Simulation summary

r2SCAN on r2SCAN+rVV10 geometries predicts that a surface In atom (bonded to 5 O, and to S of the adsorbate; 1.4 Å below the adsorbate-free surface's top heavy atom; one of 2 alike) beside the adsorbed product of the step OH* + H2S → SH* + H2O on hydroxylated bixbyite In₂O₃(111) surface with 3.4 bridging OH groups per nm² (surface concentration Γ = 0.56 nm⁻²) (remark: the product may have lower forms) has a Bader effective charge of indium in the ground state of 1.87 e, a Bader charge of In with the core hole (hole charge included) of 2.25 e and an initial-state ΔBE(In 3d5/2) range across like atoms (max − min) of 0.14 eV.